Simulation summary

Calculations on Gd2UO6 [Immm] with r2SCAN shifted to the HSE06 gap yield a lowest photon energy with direct absorption coefficient α_dir ≥ 1 μm⁻¹ of 3.68 eV, a calculated offset of the absorption onset above the band gap of 0.64 eV, a lowest photon energy with direct absorption coefficient α_dir ≥ 10 μm⁻¹ of 4.05 eV, a linear absorption coefficient (direct transitions, 589 nm) of 0.00 per μm and a theoretical maximum power conversion efficiency of a 0.5 μm thick solar cell from direct absorption of 1.5 %.